Q: What does LAK with a full core hole on r2SCAN geometries give for an O atom (neighbours Zn at 1.94 Å (which has 4 O), Zn at 1.95 Å (5 O), Zn at 1.97 Å (4 O), In at 2.08 Å (6 O)) in amorphous 1:3:6 indium-gallium-zinc oxide (melt-quench model no. 2, without defects, 1 eV smearing, energy calibration from the experimental ZnO peak position) (remark: not checked against measurements; a learned potential made the glass)?
A: The O K-edge absorption cross section at the 1st of 2 peaks is 1.01 Mb and the O K-edge XANES peak height (absolute cross section, 2nd of 2 peaks) is 0.97 Mb.

Q: What does harmonic transition-state theory on rev-vdW-DF2 give for the reaction Ti(N(CH3)2)(NH3)(Cp)* → Ti(HN(CH3)2)(NH2)(Cp)* on N/Ti-terminated TiN(100) (remark: this method missed its lab check on barriers; further bonds break past the saddle)?
A: The log10 k_fwd (s⁻¹) at 200 °C is 2.6, the log10 k_fwd (s⁻¹) at 300 °C is 4.3, the log10 k_fwd (s⁻¹) at 400 °C is 5.5 and the log10 of the reverse rate constant in s⁻¹ at 300 °C is 4.5.